Computed values

With DFT-r2SCAN, we obtain for Tl2CdPbS4 (P42/mcm) a ΔHf of -0.34 eV/atom.
With rev-vdW-DF2, we obtain for Al2Se5 (C2/m) (at 4.5 GPa) a hole effective mass (harmonic mean over directions) of 0.792 m_e.
With rVV10, we obtain for C16H10ZnN4O2 (P-1) a lowest optical phonon frequency at Γ (imaginary shown as negative) of -98.91 1/cm.
With SevenNet-l3i5 (machine-learned potential), we obtain for Pb2HgO2Cl2 (C2/m) a mean atomic volume of 23.9 Å3/atom.
With DFT (LDA), we obtain for MnPtCu2 (P4/mmm) (at 2.5 GPa) a mean atomic volume of 12.3 Å3/atom.
Calculations on Ti3TaZn2C2 (P3m1) with GAM yield a mean atomic volume of 14.0 Å3/atom.
Calculations on Cs3VO4 (Imm2) with DFT-PBEsol yield a theoretical lowest direct band-gap energy E_dir of 3.698 eV.
With r2SCAN+SOC, we obtain for MgPd2Zn (P4/mmm) (P4/mmm atomic arrangement with 33% mixed pairs) a total-energy difference E − E(ordered Fm-3m) of 3.711 meV atom⁻¹.
Calculations on MnFePtNi (Pmmm) (at 3 GPa) with DFT-PBEsol yield a mean atomic volume of 12.2 Å3/atom.
With PET-MAD-S 1.6 (machine-learned potential), we obtain for TiNbRh6Pb4 (Cmmm) (remark: doubtful: it relaxed to a cell whose proportions differ from the given one's by over 8%) a mean atomic volume of 17.9 Å3/atom.
With DFT-PBEsol, we obtain for o-HfO2 (Pca21) (uniaxially strained by -2.25% along [001], zero transverse strain) a theoretical bandgap of 4.44 eV. Experiment gives unstrained HfO2 (monoclinic, P21/c) a band gap of 6.0 eV (approximate).
With PET-OMat-S (machine-learned potential), we obtain for TiCoCuZn (F-43m) a ΔHf of -0.19 eV/atom.